Crystal	Symmetry	System	Functional	Remark	Result	observed
NbLiS3	R-3, rhombohedral	-	SevenNet-l3i5 (machine-learned potential)	-	volume 20.2 Å³ per atom	-
(0 1 0)-oriented Ni2GeSi surface	Pmc21, orthorhombic	17.0 Å film	DFT-PBEsol	-	density of states within about 0.2 eV of the Fermi level 0.426 states/eV per atom	-
wurtzite CdTe	P63mc	(10-10) surface, 12.1 Å film	DFT-HSE06	-	electron affinity 3.83 eV	CdTe (cubic, F-43m): electron affinity = 4.4 eV
(0 1 0)-oriented NbTiO4 surface	Cmmm, orthorhombic	10.2 Å film	WC	doubtful: it includes the strain energy of another functional's geometry	surface energy 0.67 J/m²	-